Within r2SCAN meta-GGA, N diffusion along the Σ3(112)[1-10] symmetric tilt GB in bcc Mo (remark: this method missed its lab check) is found to have an energy of the substitutional N above the most stable state of N there of 2.05 eV and an energy of the interstitial N above the most stable state of N there of 0.00 eV.

N diffusion in bulk hcp Ru was studied in RPBE (remark: the same calculation in r2SCAN missed its lab check), where its energy of the substitutional N above the most stable state of N there equals 1.47 eV and its energy of the interstitial N above the most stable state of N there equals 0.00 eV.

Within RPBE, N migration in bulk fcc Rh (remark: the same calculation in r2SCAN missed its lab check) is found to have an energy of the substitutional N above the most stable state of N there of 1.31 eV and an energy of the interstitial N above the most stable state of N there of 0.00 eV.